Task: estimate the PBEsol result for randomly placed Mo atoms on Hf sites in HfN (space group Fm-3m, #225) (2.9 per 100 lattice sites, or 6% of the Hf sites).
Answer: closest Mo···Mo contact 3.26 Å, smallest separation between any molybdenum atom and its nearest hafnium neighbour 2.97 Å, smallest separation between any molybdenum atom and its nearest nitrogen neighbour 2.23 Å, closest Hf···Hf contact 3.06 Å, smallest separation between any hafnium atom and its nearest nitrogen neighbour 2.16 Å and closest N···N contact 3.05 Å